First-principles data

When Al2BCuGeN8Si2Zn (P2) is calculated with HSE06, the E_form is -0.8 eV/atom.